Calculated properties

SnSiO4 (P2/c) was studied in r²SCAN, where its K0 equals 255 GPa. Experiment gives CaH2 (Pnma) a formation enthalpy of -181.5 kJ/mol (single crystal, 298 K). cubic CaH2 (calcium hydride) (Fm-3m, cubic) was studied in PBEsol+D3, where its E_f equals -0.70 eV atom⁻¹. Y3Ir2Zn (P4/mmm) was studied in GGA-PBEsol, where its direction-averaged ρλ equals 13.16 10⁻¹⁶ Ω m², its ρ0λ within the basal plane equals 10.65 10⁻¹⁶ Ω m² and its ρ × λ parallel to the c axis equals 24.96 10⁻¹⁶ Ω m². ScPt2Sn (P4/mmm) was studied in PET-OMat-S (machine-learned potential), where its C11 equals 172.7 GPa, its C12 equals 94.43 GPa, its C13 equals 121.8 GPa, its C33 equals 171.6 GPa and its C44 equals 35.21 GPa. Within GGA-PBEsol, LaAlWO6 (P312) is found to have a C33 of 185.0 GPa, a C44 of 53.11 GPa, a Poisson's ratio (Voigt–Reuss–Hill average) of 0.332, a longitudinal sound velocity vl (polycrystalline) of 5.888 km/s, an aggregate shear-wave velocity VS of 2.956 km/s and a ΘD (elastic) of 423.3 K. Within HSE, tetragonal IrAu3 (I4/mmm, tetragonal) (remark: doubtful: it includes the strain energy of another functional's geometry) is found to have an E_f of 0.43 eV atom⁻¹. Within BEEF-vdW, monoclinic InGaAl2N4 (C2/m, monoclinic) (pressurized to 7.5 GPa) is found to have a theoretical Eg of 2.18 eV. CaF2-type nickel disilicide was studied in HSEsol, where its theoretical Eg equals 0.00 eV. Within r²SCAN, cubic Nb4Rh4Sn3Sb (P-43m, cubic) is found to have an E_f of -0.55 eV atom⁻¹. Within GGA-PBEsol, Al3NP2 (Imm2) (remark: without LO-TO splitting) is found to have a highest optical phonon frequency at Γ of 655 cm-1. monoclinic Lu2TaNbO8 (P2, monoclinic) was studied in WC (remark: doubtful: it includes the strain energy of another functional's geometry), where its E_f equals -3.25 eV atom⁻¹. trigonal Ga4P3As (P3m1, trigonal) was studied in GFN1-xTB (tight binding), where its average volume per atom equals 22.9 Å³ per atom. Within rMS-RPBEl, tetragonal ZrMo2CN2 (I4mm, tetragonal) (fixed ZrNb2CN2 cell) is found to have a DOS within ~0.2 eV of EF of 0.441 states/eV per atom. LaAgMgIn4 (P4/mmm) was studied in HSE12s, where its DOS within ~0.2 eV of EF equals 0.391 states/eV per atom. rhombohedral MgHg4S4Se (R3m, rhombohedral) was studied in r²SCAN, where its lowest optical-branch frequency at the BZ center (negative for an imaginary mode) equals 18.40 cm-1. orthorhombic Al3Ga2PAs4 (Imm2, orthorhombic) (pressurized to 2 GPa) was studied in N12, where its lowest optical-branch frequency at the BZ center (negative for an imaginary mode) equals 62.13 cm-1. Mg2YPd2 (I4/mmm) was studied in PET-OMat-S (machine-learned potential), where its C44 equals 16.61 GPa and its Poisson's ratio (Voigt–Reuss–Hill average) equals 0.390. Within r²SCAN, LiLuRuH6 (F-43m) is found to have a volumetric mass density of 6.314 g/cm^3, an average distance from each atom to its closest neighbor of 1.838 Å, a lattice parameter a of 6.724 Å and an average of the 12 shortest interatomic distances from the Li site of 2.377 Å. Within BEEF-vdW, monoclinic Pt5Ge (C2/m, monoclinic) is found to have an average volume per atom of 16.0 Å³ per atom. Within r²SCAN, orthorhombic CsAuHgTe2 (Cmme, orthorhombic) (remark: without LO-TO splitting) is found to have a highest optical phonon frequency at Γ of 193 cm-1. trigonal RbAlGeBr6 (P312, trigonal) was studied in LAK, where its average volume per atom equals 34.8 Å³ per atom. orthorhombic Ga2BNSb2 (Imm2, orthorhombic) was studied in PET-MAD-S 1.6 (machine-learned potential), where its average volume per atom equals 18.2 Å³ per atom. Within optB88-vdW, monoclinic HfSe3 (hafnium triselenide) (P21/m, monoclinic) (under uniaxial strain of +1.5% in the [010] direction) is found to have an average volume per atom of 24.6 Å³ per atom. Within rVV10, orthorhombic AgNCO (Cmcm, orthorhombic) (+2% equibiaxial strain in (100), other strain components zero) (remark: without LO-TO splitting) is found to have a highest optical phonon frequency at Γ of 2084 cm-1.